- triclinic Mg₁₀LaPd₂ in P1̄, neutral H at an interstitial site, 26-atom simulation cell: HSE06 density of states within about 0.4 eV of the Fermi level 0.404 states/eV per atom
- rhombohedral ordered ZnS₀.₄Se₀.₂Te₀.₄ in R3m, neutral Zn monovacancy (next to 3 S and 1 Se), 40-site supercell, all Δμ = 0 relative to the elemental phases: r2SCAN defect formation energy 3.35 eV
- monoclinic Ba₂Pt₈As in Cm, substitutional La impurity at the Ba site, 1/6 substitution: r2SCAN+SOC density of states within about 0.4 eV of the Fermi level 0.497 states/eV per atom
- orthorhombic ScIrGa₂ in Cmcm: PBEsol elastic Debye temperature 253.4 K